Calculated properties

At the HSE06 ΔSCF on r²SCAN geometries level, an In atom (with a share of the trapped electrons; neighbours O at 2.19, 2.24, 2.28 and 2.38 Å; nearest metal In at 2.81 Å; 2.91 Å from the defect) at interstitial H (charge -1; as a hydroxyl; nearest metals Zn at 2.4 Å, In at 2.6 Å, In at 2.9 Å, In at 3.0 Å and In at 3.0 Å) in amorphous In-Zn oxide (In:Zn = 5:1) (remark: not checked against measurements; a learned potential made the glass; the structure isn't a minimum in HSE06; it may ionize in a larger cell; metals trap two of the electrons, and in HSE06 such forms are almost never as stable as charge +1; includes a lasting rearrangement of the glass; without the cell's charged background, about 0.2 eV higher per unit of positive charge) shows a core-level In 3d binding-energy shift (relative to its element's mean in the defect-free film) of -0.02 eV.

According to LAK ΔSCF on r²SCAN geometries, an In atom (neighbours O at 2.05, 2.05, 2.14, 2.27 and 2.50 Å; nearest metal Ga at 3.12 Å; 2.28 Å from the defect) at an O vacancy (charge +2; the missing O was bonded to 2 In, 1 Ga and 1 Zn; nearest metals In at 2.3 Å, In at 2.6 Å, Zn at 2.7 Å, Ga at 2.7 Å and In at 3.4 Å) in non-crystalline In–Ga–Zn oxide with [In]:[Ga]:[Zn] = 2:3:1 (remark: not checked against measurements; a learned potential made the glass; without the cell's charged background, about 0.2 eV higher per unit of positive charge) has a core-level In 3d binding-energy shift (relative to its element's mean in the defect-free film) of 0.96 eV.

At the HSE06 ΔSCF on r²SCAN geometries level, an In atom (with a share of the trapped electrons; neighbours O at 2.19, 2.20, 2.40 and 2.43 Å; nearest metal Zn at 2.85 Å; 1.94 Å from the defect) at an O vacancy (charge 0; the missing O was bonded to 1 In and 3 Zn; nearest metals Zn at 1.5 Å, In at 1.9 Å, Zn at 2.3 Å, Zn at 2.5 Å and Zn at 3.7 Å) in non-crystalline In–Ga–Zn oxide with [In]:[Ga]:[Zn] = 2:1:2 (remark: not checked against measurements; a learned potential made the glass) shows a core-level In 3d binding-energy shift (relative to its element's mean in the defect-free film) of -0.19 eV.

At the HSE06 ΔSCF on r²SCAN geometries level, an In atom (with a share of the trapped electrons; neighbours O at 2.10, 2.10 and 2.38 Å; nearest metal Zn at 2.64 Å; 1.61 Å from the defect) at an O vacancy (charge 0; the missing O was bonded to 2 In and 2 Zn; nearest metals In at 1.6 Å, Zn at 1.8 Å, In at 2.3 Å, Zn at 2.5 Å and Zn at 3.4 Å) in non-crystalline In–Ga–Zn oxide with [In]:[Ga]:[Zn] = 2:1:3 (remark: not checked against measurements; a learned potential made the glass) shows a core-level In 3d binding-energy shift (relative to its element's mean in the defect-free film) of -0.28 eV.

According to HSE06 ΔSCF on r²SCAN geometries, an In atom (with a share of the trapped electrons; neighbours O at 2.08, 2.09, 2.13 and 2.33 Å; nearest metal In at 2.89 Å; 1.95 Å from the defect) at an O vacancy with one H 3.3 Å away (charge -1; as H on metal; the missing O was bonded to 3 In and 1 Zn; the metals nearest to the vacant site are In at 1.8 Å, In at 1.9 Å, In at 2.0 Å, In at 3.4 Å and In at 3.5 Å) in amorphous In-Zn-O with In:Zn = 2:1 (remark: not checked against measurements; a learned potential made the glass; metals trap two of the electrons, and in HSE06 such forms are almost never as stable as charge +1; without the cell's charged background, about 0.2 eV higher per unit of positive charge) has a core-level In 3d binding-energy shift (relative to its element's mean in the defect-free film) of -0.34 eV.

According to PBEsol ΔSCF on HSE06 geometries, an In atom (bonded to 5 O at 2.08 to 2.31 Å and 1 S at 2.69 Å; bonded to the added S; 1.1 Å into the amorphous HfO2 from the interface) at an O vacancy with added S (charge +2; 2.6 Å into the amorphous HfO2 from the interface) in a stack of amorphous In$_{2}$O$_{3}$ capped with amorphous HfO$_{2}$ (remark: atoms' shifts narrowly missed their lab check; one small model of the interface; includes a wider rearrangement of the stack; includes this model's interface dipole) has a core-level In 3d binding-energy shift (relative to the mean line inside the amorphous In2O3 without the defect) of 0.10 eV, an initial-state part of the In 3d shift (relative to the mean line inside the amorphous In2O3 without the defect) of 0.18 eV and a final-state (screening) part of the In 3d shift (relative to the mean line inside the amorphous In2O3 without the defect) of -0.08 eV.

According to PBEsol ΔSCF on r²SCAN geometries, In on Ga's site next to a vacancy of Ga in wurtzite GaN (P63mc) (charge -3, atom: In with 4 N at 2.03 to 2.16 Å, part of the defect) (remark: such values missed their lab check, which had only other elements) has a core-level In 3d binding-energy shift (relative to In on Ga's site at charge 0) of -1.34 eV.

At the HSE06 ΔSCF level, an In atom (bonded to 6 O at 2.03 to 2.37 Å; 3.2 Å from the defect's centre; 1.8 Å into the amorphous InGaZnO4 from the interface) at a Ga vacancy with added H (charge -2; 3.0 Å into the amorphous InGaZnO4 from the interface) in a stack of amorphous InGaZnO$_{4}$ capped with amorphous SiO$_{2}$ (remark: atoms' shifts narrowly missed their lab check; one small model of the interface; includes a wider rearrangement of the stack) shows a core-level In 3d binding-energy shift (relative to the same atom without the defect) of -0.15 eV.

At the r²SCAN ΔSCF level, an In atom (with a share of the trapped electrons; neighbours O at 2.08, 2.25 and 2.37 Å; nearest metal Zn at 2.81 Å; 2.73 Å from the defect) at interstitial H (charge -1; as a hydroxyl; nearest metals In at 2.3 Å, Zn at 2.5 Å, In at 2.5 Å, In at 2.7 Å and Zn at 3.0 Å) in non-crystalline In–Ga–Zn oxide with [In]:[Ga]:[Zn] = 5:1:3 (remark: not checked against measurements; a learned potential made the glass; metals trap two of the electrons, and in HSE06 such forms are almost never as stable as charge +1; includes a lasting rearrangement of the glass; without the cell's charged background, about 0.2 eV higher per unit of positive charge) shows a core-level In 3d binding-energy shift (relative to its element's mean in the defect-free film) of -0.06 eV.

At the LAK ΔSCF on r²SCAN geometries level, an In atom (neighbours O at 2.08, 2.13, 2.18, 2.19, 2.25 and 2.31 Å; nearest metal Zn at 3.04 Å) in amorphous In-Zn-O with In:Zn = 1:2 (no defects, quench #6) (remark: not checked against measurements; a learned potential made the glass) shows a core-level In 3d binding-energy shift (relative to its element's mean in the defect-free film) of -0.29 eV.

According to r²SCAN ΔSCF, an In atom (neighbours O at 2.12, 2.13, 2.14, 2.16, 2.19 and 2.24 Å; nearest metal Zn at 3.05 Å; 2.8 Å from the defect) at interstitial H (charge +1; as a hydroxyl; nearest metals Ga at 2.3 Å, In at 2.5 Å, Zn at 2.5 Å, In at 2.8 Å and In at 3.4 Å) in amorphous InGaZnO4 (remark: not checked against measurements; a learned potential made the glass; includes a lasting rearrangement of the glass; without the cell's charged background, about 0.2 eV higher per unit of positive charge) has a core-level In 3d binding-energy shift (relative to its element's mean in the defect-free film) of -0.62 eV.

At the LAK ΔSCF on r²SCAN geometries level, an In atom (with a share of the trapped electrons; neighbours O at 2.11, 2.19 and 2.19 Å; nearest metal Zn at 2.60 Å; 2.87 Å from the defect) at interstitial H (charge -1; as a hydroxyl; nearest metals Ga at 2.5 Å, Zn at 2.7 Å, Ga at 2.8 Å, Zn at 2.9 Å and In at 2.9 Å) in amorphous In-Ga-Zn oxide (In:Ga:Zn = 1:3:6) (remark: not checked against measurements; a learned potential made the glass; metals trap two of the electrons, and in HSE06 such forms are almost never as stable as charge +1; includes a lasting rearrangement of the glass; without the cell's charged background, about 0.2 eV higher per unit of positive charge) shows a core-level In 3d binding-energy shift (relative to its element's mean in the defect-free film) of -0.53 eV.

At the HSE06 ΔSCF on r²SCAN geometries level, an In atom (neighbours O at 2.05, 2.08, 2.12, 2.19 and 2.26 Å; nearest metal Zn at 3.04 Å; 2.79 Å from the defect) at an O vacancy (charge +2; the missing O was bonded to 2 In and 1 Ga; nearest metals In at 2.3 Å, Ga at 2.7 Å, In at 2.8 Å, Ga at 3.1 Å and Ga at 3.3 Å) in non-crystalline In–Ga–Zn oxide with [In]:[Ga]:[Zn] = 1:4:1 (remark: not checked against measurements; a learned potential made the glass; without the cell's charged background, about 0.2 eV higher per unit of positive charge) shows a core-level In 3d binding-energy shift (relative to its element's mean in the defect-free film) of -0.08 eV.

At the HSE06 ΔSCF on r²SCAN geometries level, an In atom (with a share of the trapped electrons; neighbours O at 2.08, 2.13, 2.16 and 2.19 Å; nearest metal In at 2.90 Å; 4.51 Å from the defect) at interstitial H (charge -1; as a hydroxyl; nearest metals Ga at 2.4 Å, In at 2.5 Å, In at 2.8 Å, In at 3.0 Å and In at 3.6 Å) in non-crystalline In–Ga–Zn oxide with [In]:[Ga]:[Zn] = 3:2:1 (remark: not checked against measurements; a learned potential made the glass; it may ionize in a larger cell; metals trap two of the electrons, and in HSE06 such forms are almost never as stable as charge +1; without the cell's charged background, about 0.2 eV higher per unit of positive charge) shows a core-level In 3d binding-energy shift (relative to its element's mean in the defect-free film) of -0.34 eV.

At the HSE06 ΔSCF on r²SCAN geometries level, an In atom (neighbours O at 2.07, 2.14, 2.14, 2.17 and 2.26 Å; nearest metal In at 3.25 Å; 2.89 Å from the defect) at interstitial H (charge +1; as a hydroxyl; nearest metals Ga at 2.7 Å, In at 2.7 Å, In at 2.8 Å, In at 2.9 Å and In at 3.0 Å) in amorphous In-Ga-Zn oxide (In:Ga:Zn = 4:1:1) (remark: not checked against measurements; a learned potential made the glass; includes a lasting rearrangement of the glass; without the cell's charged background, about 0.2 eV higher per unit of positive charge) shows a core-level In 3d binding-energy shift (relative to its element's mean in the defect-free film) of 0.67 eV.

At the LAK ΔSCF on r²SCAN geometries level, the nearest metal to an H on metal at an O vacancy holding one H (charge +1) in amorphous In-Ga oxide (In:Ga = 2:1) (remark: not checked against measurements; a learned potential made the glass; without the cell's charged background, about 0.2 eV higher per unit of positive charge; some sites include a lasting rearrangement of the glass) shows a core-level In 3d binding-energy shift (relative to its element's mean in the defect-free film, mean over 10 sites where that is In) of 0.20 eV, a core-level In 3d binding-energy shift (relative to its element's mean in the defect-free film, lowest of 10 sites where that is In) of -0.29 eV, a core-level In 3d binding-energy shift (relative to its element's mean in the defect-free film, highest of 10 sites where that is In) of 0.58 eV, a core-level In 3d binding-energy shift (relative to its element's mean in the defect-free film, mean over the 3 sites where it's bonded to 4 O and 1 H) of 0.17 eV and a core-level In 3d binding-energy shift (relative to its element's mean in the defect-free film, mean over the 5 sites where it's bonded to 5 O and 1 H) of 0.28 eV.

According to HSE06 ΔSCF on r²SCAN geometries, an In atom (neighbours O at 2.13, 2.13, 2.16, 2.19, 2.23 and 2.24 Å; nearest metal Zn at 2.95 Å) in amorphous In-Ga-Zn oxide (In:Ga:Zn = 5:1:6) (defect-free, quenched sample 6) (remark: not checked against measurements; a learned potential made the glass) has a core-level In 3d binding-energy shift (relative to its element's mean in the defect-free film) of -0.34 eV.

According to HSE06 ΔSCF on r²SCAN geometries, an In atom (neighbours O at 2.05, 2.11, 2.12, 2.19, 2.20 and 2.38 Å; nearest metal In at 3.07 Å) in amorphous In-Ga-O with In:Ga = 1:2 (no defects, quench #4) (remark: not checked against measurements; a learned potential made the glass) has a core-level In 3d binding-energy shift (relative to its element's mean in the defect-free film) of -0.39 eV.

According to LAK ΔSCF on r²SCAN geometries, an In atom (with a share of the trapped electrons; neighbours O at 2.14, 2.14, 2.22 and 2.52 Å; nearest metal Zn at 2.61 Å; 2.33 Å from the defect) at an O vacancy holding one H (charge -1; as H on metal; the missing O was bonded to 3 In; nearest metals In at 2.1 Å, In at 2.2 Å, In at 2.3 Å, Zn at 3.1 Å and Zn at 3.2 Å) in amorphous In-Zn-O with In:Zn = 1:1 (remark: not checked against measurements; a learned potential made the glass; it may ionize in a larger cell; metals trap two of the electrons, and in HSE06 such forms are almost never as stable as charge +1; without the cell's charged background, about 0.2 eV higher per unit of positive charge) has a core-level In 3d binding-energy shift (relative to its element's mean in the defect-free film) of -0.52 eV.

At the r²SCAN ΔSCF level, an In atom (neighbours O at 2.08, 2.08, 2.10, 2.22 and 2.38 Å; nearest metal Zn at 3.00 Å; 2.56 Å from the defect) at an O vacancy (charge +2; the missing O was bonded to 1 In, 1 Ga and 2 Zn; nearest metals Zn at 2.1 Å, Zn at 2.3 Å, Ga at 2.3 Å, In at 2.6 Å and Ga at 2.9 Å) in amorphous In-Ga-Zn oxide (In:Ga:Zn = 1:1:4) (remark: not checked against measurements; a learned potential made the glass; without the cell's charged background, about 0.2 eV higher per unit of positive charge) shows a core-level In 3d binding-energy shift (relative to its element's mean in the defect-free film) of 0.58 eV.

At the LAK ΔSCF on r²SCAN geometries level, the nearest metal to an H on metal at an O vacancy holding one H (charge -1; with two electrons trapped on metals) in non-crystalline In–Ga–Zn oxide with [In]:[Ga]:[Zn] = 4:2:3 (remark: not checked against measurements; a learned potential made the glass; without the cell's charged background, about 0.2 eV higher per unit of positive charge; most sites may ionize in a larger cell; some sites include a lasting rearrangement of the glass; most sites are probably less stable than at charge +1) shows a core-level In 3d binding-energy shift (relative to its element's mean in the defect-free film, mean over 6 sites where that is In) of 0.13 eV, a core-level In 3d binding-energy shift (relative to its element's mean in the defect-free film, lowest of 6 sites where that is In) of -0.29 eV and a core-level In 3d binding-energy shift (relative to its element's mean in the defect-free film, highest of 6 sites where that is In) of 0.51 eV.

At the r²SCAN ΔSCF level, an In atom (with a share of the trapped electrons; neighbours O at 2.13, 2.29 and 2.35 Å; nearest metal Zn at 2.95 Å; 1.5 Å from the defect) at an O vacancy (charge 0; the missing O was bonded to 2 In and 2 Zn; nearest metals In at 1.5 Å, Zn at 2.0 Å, In at 2.5 Å, Zn at 2.5 Å and Zn at 3.3 Å) in amorphous In-Zn-O with In:Zn = 1:5 (remark: not checked against measurements; a learned potential made the glass; includes a lasting rearrangement of the glass) shows a core-level In 3d binding-energy shift (relative to its element's mean in the defect-free film) of -0.06 eV.

According to r²SCAN ΔSCF, an In atom (with a share of the trapped electrons; neighbours O at 2.08, 2.12, 2.17, 2.26 and 2.28 Å; nearest metal In at 2.71 Å; 2.68 Å from the defect) at interstitial H (charge -1; as a hydroxyl; nearest metals In at 2.4 Å, Ga at 2.6 Å, In at 2.6 Å, In at 2.7 Å and In at 2.8 Å) in amorphous In-Ga-O with In:Ga = 3:1 (remark: not checked against measurements; a learned potential made the glass; it may ionize in a larger cell; metals trap two of the electrons, and in HSE06 such forms are almost never as stable as charge +1; without the cell's charged background, about 0.2 eV higher per unit of positive charge) has a core-level In 3d binding-energy shift (relative to its element's mean in the defect-free film) of -0.73 eV.

According to HSE06 ΔSCF on r²SCAN geometries, an In atom (neighbours O at 2.01, 2.12, 2.13, 2.23 and 2.27 Å; nearest metal Ga at 3.37 Å; 2.29 Å from the defect) at an O vacancy (charge +2; the missing O was bonded to 3 In and 1 Ga; nearest metals In at 2.1 Å, Ga at 2.2 Å, In at 2.3 Å, In at 2.6 Å and Ga at 3.4 Å) in amorphous In-Ga-O with In:Ga = 1:1 (remark: not checked against measurements; a learned potential made the glass; without the cell's charged background, about 0.2 eV higher per unit of positive charge) has a core-level In 3d binding-energy shift (relative to its element's mean in the defect-free film) of 0.34 eV.